First-principles data

## N_O in a-InGaZnO<sub>4</sub> (cooling rate 3 K/ps), O site, d(Ga–O) = 1.84, 1.86 Å and d(In–O) = 2.20 Å in the defect-free cell
HSE06 (relaxed in HSE06) results
remark: a learned potential made the glass; not checked against measurements, and a related check on crystals missed; one site in one model
(-/0) defect level below the bottom of the conduction band: 1.28 eV
(-/0) defect level above the top of the valence band: 1.49 eV

## amorphous indium gallium oxide (In:Ga = 1:2 in atomic ratio) with interstitial oxygen, site of a peroxide dumbbell at defect charge 0, one O lying 1.95 Å from Ga and 2.36 Å from In, its partner 1.91 Å from Ga and 2.17 Å from In
r²SCAN results
remark: a learned potential made the glass; not checked against measurements, and a related check on crystals missed; the RPA puts such levels lower in energy; one site in one model; includes a lasting rearrangement of the glass
(2-/0) defect level below the bottom of the conduction band: 1.19 eV

## interstitial O<sub>2</sub> molecule in amorphous In-Ga-Zn oxide (In:Ga:Zn = 5:1:3), void-adjacent site where it sits as triplet O<sub>2</sub> in charge state 0, neither O bonded to a metal
DD-PBE0 results
remark: a learned potential made the glass; not checked against measurements, and a related check on crystals missed; one site in one model
(-/0) defect level below the bottom of the conduction band: 0.73 eV

## H_i in amorphous In<sub>2</sub>O<sub>3</sub>, averaged over sites
HSE06 (relaxed in HSE06) results
remark: a learned potential made the glass; not checked against measurements; the RPA puts such levels lower in energy
(+1/-1) transition level below the conduction band minimum (only hydride configurations counted for charge -1): -1.41 eV